Computed values

compound, symmetry, system, theory, remark, result
MgCd₂Te₃, Cc, "Cd monovacancy, position 4a, x/a = 0.0, y/b = 0.25, z/c = 0.5", r²SCAN+rVV10 with HSE06 band edges, further charges may be stable, ZPL of the conduction-band-to-defect transition (initial charge state -1) 1.15 eV; Franck–Condon shift for electron capture at charge -1 0.28 eV; average vibrational quantum for electron capture by a centre of charge -1 16 meV; lower bound to the Huang-Rhys S factor for electron capture at a centre in charge state -1 17.3; classical electron capture barrier for charge state -1 0.68 eV; peak emission energy E_em for electron capture at charge -1 (if radiative) 0.87 eV
Sr3MoO6, P21/c, "F on O's site, site 4e at 0.4 0.24 0.06, in the growth that favours it most", r²SCAN with HSE06 band edges, further charges may be stable, formation energy with the Fermi level at midgap -1.01 eV